Calculated properties

We ran HSE06 on Ga on Mg's site next to interstitial H in MgO [Fm-3m] (charge -1, spin 1/2, about C3v symmetry, nucleus: Mg with 6 O at 1.94 to 2.13 Å, 4.21 Å from the atom with the most spin, mean of 3 alike) (remark: this charge is never the stable one; the isotropic part lacks core polarization) and found that its ²⁵Mg principal hyperfine coupling constant of smallest magnitude is -2.60 MHz, its ²⁵Mg A-tensor eigenvalue ranked second by absolute value is -2.60 MHz and its largest-magnitude ²⁵Mg A-tensor eigenvalue is -3.05 MHz. When the Mg_{Si}–Kᵢ pair in alpha-quartz SiO₂ [P3₂21, #154] (charge 0, spin 1/2, about C1 symmetry, nucleus: Mg with 4 O at 1.82 to 2.03 Å, part of the defect, 1.88 Å from the atom with the most spin) is calculated with HSE06 (remark: HSE06, which gave the structure, may spread the hole too far; the isotropic part lacks core polarization), the ²⁵Mg principal hyperfine coupling constant of smallest magnitude is 3.45 MHz, the ²⁵Mg A-tensor eigenvalue ranked second by absolute value is 4.05 MHz and the largest-magnitude ²⁵Mg A-tensor eigenvalue is 4.26 MHz. We ran HSE06 on the Mg_{Al}–Hᵢ pair in w-AlN (charge +1, spin 1/2, about Cs symmetry, nucleus: Mg with 4 N at 1.98 to 2.23 Å, part of the defect, 2.23 Å from the atom with the most spin) (remark: the isotropic part lacks core polarization) and found that its ²⁵Mg principal hyperfine coupling constant of smallest magnitude is 6.90 MHz, its ²⁵Mg A-tensor eigenvalue ranked second by absolute value is 12.4 MHz and its largest-magnitude ²⁵Mg A-tensor eigenvalue is 12.6 MHz.